Calculated properties

SrMg2P2O8 (P-3) by PBEsol => theoretical electronic band gap 4.87 eV
CsRbCd2As2 (P-3m1) by r²SCANh => theoretical electronic band gap 0.61 eV
ordered Mg0.25Cd0.25Zn0.5O (I-4m2), +3% biaxial strain in the (001) plane by M06-2X => theoretical electronic band gap 5.77 eV
Sr6SeTe3S2 (C2), on the lattice of Ca6SeTe3S2 by HSE06 => theoretical electronic band gap 1.94 eV
L12 TiIr3 (Pm-3m), +2% biaxial strain in the (111) plane by PBEsol => theoretical electronic band gap 0.00 eV
PbSiC3 (R-3m) by HSE06 => theoretical electronic band gap 0.00 eV
Y2InCu3O6 (C2/m), at 8 GPa by DD-RSH-CAM+SOC => theoretical electronic band gap 4.28 eV
LiZnCl3 (Cmc21) by RS-DDH => theoretical electronic band gap 7.16 eV
ordered CuIn0.5Ga0.5S2 (I-4), -0.75% uniaxial strain along [110] by HSE06 => theoretical electronic band gap 1.73 eV
CoCuIn3 (P3m1) by PBEsol+DMFT => theoretical electronic band gap 0.00 eV
HfAu4Zn (P-1) by HSE06 => theoretical electronic band gap 0.00 eV
B8 aluminum arsenide, +2% uniaxial strain along [0001] by AM05 => theoretical electronic band gap 0.00 eV [measured: unstrained AlAs (cubic, F-43m): band gap = 2.16 eV (indirect)]
BiGaF6 (R-3), +1% biaxial strain in the (11-20) plane by HSE06 => theoretical electronic band gap 6.13 eV
SrRhO3 (Imma) by LDA => theoretical electronic band gap 0.00 eV
ZrSnS2Se2 (P-3m1) by HSE06 => theoretical electronic band gap 0.75 eV
HfTa2NbC4 (Pmmm) by HISS => theoretical electronic band gap 0.00 eV